Computed values

Crystal; Space group; Method; Result
ordered SrSe0.2S0.6Te0.2; Cm; LMBJ; calculated smallest direct gap 3.279 eV
BaBiO6SnTa; Cm; GGA-PBEsol; volume 15.8 Å³/atom
CuIrMg4; I422; vdW-DF3-opt2; density of states within about 0.2 eV of the Fermi level 0.235 states/eV per atom
InMgZr2; I4/mmm; HSE06 hybrid DFT; volume 21.7 Å³/atom